Computed values

Calculations on Ru replacing Al in Al7BN8 (space group Cm, #8) (ordered alloy, Wyckoff position 4b, coordinated by 4 N at an average distance of 1.90 Å) with r2SCAN with HSE06 band edges yield a highest stable charge of 3 e and a lowest stable charge of -3 e.
With r2SCAN ΔSCF, we obtain for non-crystalline In–Ga–Zn oxide with [In]:[Ga]:[Zn] = 10:1:1 (pristine structure) (remark: such values missed their lab check; a learned potential made the glass) a change in the mean binding-energy difference O 1s less Ga 2p (relative to crystalline β-Ga2O3, mean over 7 quenched samples) of -0.47 eV, a change in the mean binding-energy difference O 1s less Ga 2p (relative to crystalline β-Ga2O3, lowest of 7 quenched samples) of -0.58 eV, a change in the mean binding-energy difference O 1s less Ga 2p (relative to crystalline β-Ga2O3, highest of 7 quenched samples) of -0.34 eV, a scatter (1σ) of the change in the mean binding-energy difference O 1s less Ga 2p (over 7 quenched samples) of 0.09 eV, a change in the mean binding-energy difference O 1s less In 3d (relative to crystalline In2O3, mean over 7 quenched samples) of -0.09 eV and a change in the mean binding-energy difference O 1s less In 3d (relative to crystalline In2O3, lowest of 7 quenched samples) of -0.16 eV.
Calculations on an O atom (bonded to 3 Ga; 2.75 Å from the defect) at interstitial H (charge -1; as H on metal; nearest metals Ga at 1.5 Å, Ga at 2.4 Å, Ga at 2.8 Å, Ga at 3.1 Å and Ga at 3.3 Å) in non-crystalline In–Ga–Zn oxide with [In]:[Ga]:[Zn] = 2:3:1 with LAK on r2SCAN geometries (remark: such values missed their lab check; a learned potential made the glass; usually not the lowest form at this charge; includes a lasting rearrangement of the glass) yield a quadrupole coupling C_Q of ¹⁷O of 4.29 MHz.
Calculations on gaseous Ge(OH)(Me-amd) (name: (N,N'-dimethylacetamidinato)(hydroxo)germanium) with binary-encounter-Bethe (BEB) theory on G0W0 levels//ωB97X-D3(BJ) (remark: not checked against measurements) yield a total electron-impact ionization cross section at 10 eV of 0.569 Å², a total electron-impact ionization cross section at 12 eV of 1.54 Å², a total electron-impact ionization cross section at 15 eV of 3.55 Å², a total electron-impact ionization cross section at 20 eV of 8.06 Å², a total electron-impact ionization cross section at 30 eV of 14.6 Å² and a total electron-impact ionization cross section at 50 eV of 20.0 Å².
Calculations on an O atom (bonded to 2 In and 1 Ga; 3.37 Å from the defect) at interstitial H (charge -1; as H on metal; nearest metals In at 1.8 Å, In at 2.0 Å, Ga at 2.9 Å, In at 3.1 Å and In at 3.3 Å) in In-Ga-O in the amorphous phase (In:Ga at. ratio 3:1) with LAK on r2SCAN geometries (remark: such values missed their lab check; a learned potential made the glass; usually not the lowest form at this charge) yield a quadrupole coupling C_Q of ¹⁷O of 5.38 MHz.
Calculations on the conversion of Ru(chd)(CO)3* to co-adsorbed Ru(cyclo[CH2CHCHCHCHCH])(CO)3* and H* on Ru(10-15) covered beforehand with 5.9 NH per nm² (1.69 nm² cell, chd: 1,3-cyclohexadiene) with harmonic transition-state theory on optB88-vdW//rev-vdW-DF2 (remark: the same calculation in rev-vdW-DF2 missed its lab check on clean surfaces' barriers; the layer rearranges into a higher form than its reference, and a lower one may exist; an adsorbed state may be short-lived; the search may have missed a lower arrangement of the layer; DFT didn't follow the whole path; may be too fast, as any rise to the separated fragments isn't counted) yield a log10 of the forward rate constant in s⁻¹ (200 °C) of 0.4, a log10 of the forward rate constant in s⁻¹ (300 °C) of 2.6 and a log10 of the forward rate constant in s⁻¹ (400 °C) of 4.2.
With HSE06 ΔSCF, we obtain for an N atom (bonded to 1 Si at 1.88 Å and 3 Ga at 1.89 to 1.97 Å; bonded to the added Si; 1.6 Å into the GaN from the interface at the Ga face (0001) of GaN) at a Ga dangling bond (backed by three N) with Si in place of the Ga (charge 0; 0.6 Å into the GaN from the interface at the Ga face (0001) of GaN) in a stack of SiO2 on the polar planes of GaN (remark: atoms' shifts narrowly missed their lab check; one small model of the interface) a core-level N 1s binding-energy shift (relative to the mean line inside the GaN without the defect) of -0.42 eV.
With HSE06-D3(BJ)//r2SCAN+rVV10, we obtain for the reaction O-H* + AlBr3 → O-AlBr2* + HBr (first ligand exchange) on monoclinic HfO2(-111) hydroxylated to 2.3 terminal OH/nm² and 2.3 bridging OH/nm² (1.31 nm² supercell) (remark: other bonds change too; the saddle covers only part of the step; the saddle may be that of another motion) a calculated gap of the thin slab with its surface states (at the transition state) of 5.05 eV.
With ωB97M-V/SMD//B3LYP-D4, we obtain for the H2PO4⁻-induced splitting of the Si–N bond of the water-solvated silicon nitride cluster Si(NH2)(OH)2-NH2 (3 extra explicit H2O, [etchant] = 1 M, associative pathway) (remark: this method missed its lab check; ωB97M-V's Si-N barriers are far below those from measured etch rates) a Gibbs energy barrier at 25 °C (largest rise from the reactants or any minimum reached first) of 27.7 kJ/mol, a log10 of the Eyring rate per bond in s⁻¹ (25 °C, 1 mol/L of etchant) of 7.9 and a log10 of the second-order Eyring rate constant per bond in L mol⁻¹ s⁻¹ (25 °C, dilute limit) of 7.9.
With DD-PBE0 on HSE06 geometries, we obtain for Cd replacing Al in AlN (charge +1, spin 1, about C1 symmetry, nucleus: Al with 4 N at 1.87 to 1.89 Å, 1.89 Å from the atom with the most spin, the lower in isotropic coupling's size of 2 such) (remark: the isotropic part lacks core polarization) an isotropic ²⁷Al hyperfine coupling a of -10.8 MHz and an axial ²⁷Al hyperfine coupling b (A∥ = a + 2b) of 0.29 MHz.
Calculations on an O atom (bonded to 1 Ga and 2 Zn at 1.80 to 1.95 Å) in Ga-Zn-O in the amorphous phase (Ga:Zn at. ratio 1:1) (sample 4, generated by quenching, no defect introduced) with r2SCAN with semicore states (remark: such values missed their lab check; a learned potential made the glass) yield a quadrupole coupling C_Q of ¹⁷O of 5.27 MHz.
With ωB97M-V/SMD//B3LYP-D4, we obtain for the aqueous cleavage of the Si-Ge bond of Si(GeH3)(OH)2-GeH3 (a cluster model of SiGe) by water (2 further explicit waters, in pure water, associative path) (remark: this method missed its lab check; ωB97M-V's barriers for Ge and SiGe are far above those from measured etch rates) a Gibbs energy barrier at 25 °C (largest rise from the reactants or any minimum reached first) of 79.5 kJ/mol and a log10 of the Eyring rate per bond in s⁻¹ (25 °C, in pure water) of -1.1.
Calculations on the gas-phase dissociation Nb(O)HEt2 → NbHEt2 + O with PBE0-D3(BJ)//ωB97X-D3(BJ) (remark: not checked against measurements) yield a bond dissociation energy at 0 K of 7.52 eV.
Calculations on Fe on In's site near the interface of amorphous HfO2 on amorphous In3GaZn2O8 (0.7 Å into the amorphous In3GaZn2O8 from interface 2, at a site bonded to 6 O) with DFT-HSE06 (remark: one site in one model) yield a net spin moment (charge state 0) of 5 μB, a length of the Fe atom's shortest bond, to O (charge state 0) of 1.891 Å, an intrinsic atomic orbital (IAO) charge of the Fe atom (charge state 0) of 1.80 e and a largest Hirshfeld spin of one atom, on Fe (charge state 0) of 4.20 μB.
With DFT-r2SCAN, we obtain for Si on In's site next to a vacancy of In in CuAu-I ordered InGaAs2 (space group P-4m2) (In and Ga in alternate (001) planes (the real alloy is mostly random), charge -2, Cs symmetry, local vibrational mode: the highest of 3) a share of the mode's kinetic energy (on the defect's Si) of 0.82, a share of the mode's kinetic energy (on an As 2.40 Å from the defect's Si) of 0.10, a share of the mode's kinetic energy (on an As 2.43 Å from the defect's Si) of 0.04 and an angle of the motion from the c axis (for the defect's Si) of 81 degrees.
With PBEsol (partly with r2SCAN force constants) + T-matrix and Boltzmann transport, we obtain for Cr replacing C in 4H-SiC (space group P6_3mc, #186) (neutral defect with 2 unpaired electrons at the C k site of the 4H polytype, off-site Cr after relaxation (similar to a vacancy–interstitial pair), isotropic average) (remark: the same calculation in r2SCAN missed its lab check; leaves out scattering by the defect's spin or reorientation; rough, as it's largely extrapolated to long waves; from a small supercell, whose images affect the defect strongly) a lattice thermal conductivity at 300 K (1e21 defects/cm³) of 58.5 W/(m K).